First-principles data

[HSE06 on r2SCAN+rVV10 geometries] tetragonal (P42/nmc) Hf0.5Zr0.5O2 with Tb on 18.8% of the cation sites and compensating vacancies on 4.69% of the O sites, stress-free, one quasi-random Hf13Zr13Tb6O61 cell (remark: the same calculation in r2SCAN+rVV10 missed its lab check; the polar phase is strongly distorted; a more distorted form of the stress-free polar phase is lower; the tetragonal cell is distorted, and is tetragonal only on average; nearer to cubic than to tetragonal): energy relative to the polar o-phase (Pca2_1) = -73.3 meV per formula unit
[r2SCAN meta-GGA] HfO2:C in the monoclinic P21/c phase, C on 3.12% of the anion sublattice, compensating V_O on 3.12% of sites, no external stress, supercell composition Hf32C2O60 (remark: not checked against measurements): energy relative to the polar o-phase (Pca2_1) = -90.6 meV per formula unit
[HSE06 on r2SCAN+rVV10 geometries] yttrium and tungsten co-doped Hf0.5Zr0.5O2, monoclinic P21/c polymorph, 6.25% and 3.12% of cation sites respectively, no applied stress, one SQS realization with cell contents Zr15Hf14Y2WO64 (remark: not checked against measurements): energy relative to the polar o-phase (Pca2_1) = -56.4 meV per formula unit
[r2SCAN+rVV10] lanthanum and vanadium co-doped ZrO2, monoclinic P21/c polymorph, 9.38% and 9.38% of cation sites respectively, no applied stress, one SQS realization with cell contents Zr26La3V3O64 (remark: not checked against measurements; the polar phase is strongly distorted): energy relative to the polar o-phase (Pca2_1) = 19.4 meV per formula unit
[DFT-LDA] monoclinic (P21/c) HfO2 with Ba on 3.12% of the cation sites and Ta on 6.25% of the cation sites, stress-free, one quasi-random Hf29Ta2BaO64 cell (remark: not checked against measurements): energy relative to the polar o-phase (Pca2_1) = -40.8 meV per formula unit
[r2SCAN+rVV10] tetragonal (P42/nmc) ZrO2 with Se on 3.12% of the anion sites, stress-free, Zr32O62Se2 cell (remark: this method missed its lab check; the tetragonal cell is distorted, and is tetragonal only on average): energy relative to the polar o-phase (Pca2_1) = 25.5 meV per formula unit
[HSE06 on r2SCAN+rVV10 geometries] Sc,V co-doped antipolar orthorhombic Pbca Hf0.5Zr0.5O2 with 9.38% Sc and 9.38% V on the cation sites, no applied stress, one SQS realization with cell contents Hf13Zr13Sc3V3O64 (remark: not checked against measurements): energy relative to the polar o-phase (Pca2_1) = 34.5 meV per formula unit